First-principles data

cubic rhodium (Rh) (Fm-3m), solute element Ru at the (111)-oriented free surface, surface: vicinal (332) (unreconstructed), step: B (close-packed, triangular microfacet), terrace width: 12.3 Å, line density: 1 Ru/8.0 Å of step, site: substitutional Ru_Rh (top layer, mid-terrace) by LDA on rescaled PBEsol geometries => magnetic moment on the Ru atom 0.0 μ_B